amorphous InGaZnO₄, O atom (bonded to 3 In and 1 Ga; 2.95 Å from the defect) at interstitial H (charge +1; as a hydroxyl; nearest metals Ga at 2.5 Å, Zn at 2.5 Å, Zn at 2.7 Å, Ga at 2.8 Å and Ga at 3.0 Å) by DFT-r2SCAN (remark: such values missed their lab check; a learned potential made the glass; includes a lasting rearrangement of the glass) -> quadrupole coupling C_Q of ¹⁷O -2.25 MHz, field-gradient asymmetry η 0.49